{"compound": "cubic AsGa", "system": "Ga vacancy complexed with a S atom occupying an As lattice site, charge 0, spin 1, about Cs symmetry, nucleus: Ga with 4 As at 2.44 to 2.47 Å, 2.44 Å from the atom with the most spin, mean of 2 alike", "method": "r2SCAN on HSE06 geometries", "remark": "the ground state is unsure", "atomic spin population (Voronoi partitioning) [electrons]": 0.010}
{"compound": "a-HfO2/1L-WSe2 heterostructure", "system": "O atom (bonded to 3 Hf at 2.00 to 2.20 Å; 1.1 Å from the defect's centre; 3.4 Å into the amorphous HfO2 from the interface) at an O vacancy (charge +2; 4.2 Å into the amorphous HfO2 from the interface) in a stack", "method": "HSE06 ΔSCF on HSE06+D3(BJ) geometries", "remark": "atoms' shifts narrowly missed their lab check; one small model of the interface; atoms move off their sites", "core-level shift (CLS) of O 1s from its mean binding energy inside the pristine (defect-free) amorphous HfO2 [eV]": 0.27}